Simulation summary

Q³ α-cristobalite SiO2(101) surface (4.9 SiOH nm⁻²), band of the symmetric C-H stretch of CH3 bonded to C (3 modes per cell) at the reacting site after the step O-H* + Hf(OEt)4 → O-Hf(OEt)3* + EtOH, A_cell = 1.6 nm² / r²SCAN+rVV10 (remark: such values missed their lab check in r2SCAN+rVV10; the product may have lower forms) / harmonic wavenumber of the band's lowest mode 3008 cm-1 / harmonic wavenumber of the band's highest mode 3018 cm-1